{"formula": "AlF5Tl2", "sg": "Cmcm", "case": "Pb_{Tl}, 1 out of 8", "xc": "DFT-HSE06", "cell parameter a [angstrom]": 9.000, "b [angstrom]": 9.012, "unit cell dimension c [angstrom]": 7.470, "doped-site bond distance d_avg, averaged over the 10 nearest neighbours [angstrom]": 3.184, "atomic volume change ΔΩ/Ω0 [%]": -0.449}